Calculated properties

According to DFT-PBE, In3AlP2Sb2 [R3m] (-0.5% uniaxial strain along [11-20]) has a calculated band gap of 0.0 eV.
According to BLYP, 8H-SiC [P63mc] (+3% biaxial strain in the (0001) plane) has a calculated band gap of 2.0 eV. Experiment gives unstrained SiC (8H, P63mc) a band gap of 2.86 eV (indirect, exciton gap).